DFT results

Within r2SCAN+rVV10 with HSE06 band edges, the Ni (001)–bixbyite-structured Y2O3 (110) interface is found to have an electron injection barrier of 2.26 eV. Pm-3m HoRh(110) on P63mc AlN(10-10) was studied in r2SCAN+rVV10 with HSE06 band edges (remark: this method failed a lab check: a barrier's change between two metals on one substrate; 4f levels left out), where its electron injection barrier equals 2.59 eV and its hole injection barrier equals 3.05 eV. the ZrN/SiGe (001) contact was studied in r2SCAN with HSE06 band edges (remark: this method failed a lab check: a barrier's change between two nitrides or other such compounds on Si or Ge), where its electron injection barrier equals 0.688 eV and its hole injection barrier equals 0.346 eV. Within r2SCAN+rVV10 with HSE06 band edges, a P6/mmm LaZn5 (11-21) contact on Fm-3m CaO (100) (remark: this method failed a lab check: a barrier's change between two metals on one substrate) is found to have an electron injection barrier of 2.07 eV and a hole injection barrier of 3.24 eV. Within r2SCAN+rVV10 with HSE06 band edges, the Nb (110)–wurtzite-structured BeO (10−10) interface is found to have an electron injection barrier of 4.75 eV. Within r2SCAN+rVV10 with HSE06 band edges, a P21/c Pd7Se2 (001) contact on P63mc ZnO (11-20) (remark: this method failed a lab check: a barrier's change between two metals on one substrate) is found to have an electron injection barrier of 0.601 eV and a hole injection barrier of 1.92 eV. Within r2SCAN+rVV10 with HSE06 band edges, Bi (01-12)/ML PtSe2 (remark: this method failed a lab check: a barrier's change between two contacts, against spectra) is found to have an electron injection barrier of 0.633 eV and a hole injection barrier of 1.11 eV. Within r2SCAN+rVV10 with HSE06 band edges, Cmcm YGe(001) on Fm-3m K2S(110) (remark: this method failed a lab check: a barrier's change between two metals on one substrate) is found to have an electron injection barrier of 0.360 eV and a hole injection barrier of 3.00 eV. a R-3m PtCoO2 (01-12) contact on F-43m ZnS (110), fit 3 was studied in r2SCAN+rVV10 with HSE06 band edges (remark: this method failed a lab check: a barrier's change between two metals on one substrate), where its electron injection barrier equals 1.69 eV and its hole injection barrier equals 1.71 eV. a P63/mmc Co (10-10) contact on Fm-3m SrO (100) was studied in r2SCAN+rVV10 with HSE06 band edges (remark: this method failed a lab check: a barrier's change between two metals on one substrate), where its electron injection barrier equals 2.11 eV and its hole injection barrier equals 2.66 eV. Within r2SCAN+rVV10 with HSE06 band edges, an I-43d Y2C3 (110) contact on F-43m GaAs (110) (remark: this method failed a lab check: a barrier's change between two metals on one substrate) is found to have an electron injection barrier of 0.614 eV and a hole injection barrier of 0.692 eV. TiN (100)/ML GaS was studied in r2SCAN+rVV10 with HSE06 band edges (remark: this method failed a lab check: a barrier's change between two contacts, against spectra), where its electron injection barrier equals 0.254 eV and its hole injection barrier equals 3.02 eV. Within r2SCAN+rVV10 with HSE06 band edges, Fm-3m Co2FeAl(110) on F-43m BAs(110), fit 2 (remark: this method failed a lab check: a barrier's change between two metals on one substrate) is found to have an electron injection barrier of 1.33 eV and a hole injection barrier of 0.428 eV. the Lu/BeTe (110) contact was studied in r2SCAN with HSE06 band edges (remark: this method failed a lab check: a barrier's change between two contacts on one III–V crystal; this method failed a lab check: a barrier's change between two nitrides or other such compounds on Si or Ge), where its electron injection barrier equals 0.913 eV and its hole injection barrier equals 1.50 eV. a Pnma Ir2Si (010) contact on F-43m ZnS (110) was studied in r2SCAN+rVV10 with HSE06 band edges (remark: this method failed a lab check: a barrier's change between two metals on one substrate), where its electron injection barrier equals 1.80 eV and its hole injection barrier equals 1.60 eV. the Ba (110)–rock salt-structured KBr (110) interface was studied in r2SCAN+rVV10 with HSE06 band edges, where its electron injection barrier equals 0.588 eV.